According to r²SCAN, Sn4Cu2Y3 (C2/m) has a CIELAB lightness of 76, an a* coordinate in CIELAB color space of -1, a b* value of 3 and a C*ab of 3.
At the r²SCAN+rVV10 level, C22H40N6NiO2 (P-1) shows an energy offset ΔE to the next same-spin valence band of 0.67 eV and an energy spacing ΔE between the α- and β-spin valence-band tops of 0.77 eV.
At the r²SCAN level, Zr5TaSb2 (I4/mcm) shows an unscreened Drude plasma energy of 2.94 eV, a lowest of the three principal unscreened plasma energies of 1.92 eV, a lowest bulk plasmon energy of 17.54 eV, a solar absorptivity of the opaque material of 43 %, a visible light transmittance of a 10 nm film of 23 % and a hyperbolic bandwidth of 0.00 eV.
According to r²SCAN, Bi3LiO4I2 (Amm2) has a ⟨V_Bader⟩(Li) of 3.9 Å^3, a ⟨V_Bader⟩(Bi) of 20.2 Å^3, a ⟨V_Bader⟩(O) of 14.8 Å^3 and a ⟨V_Bader⟩(I) of 43.2 Å^3.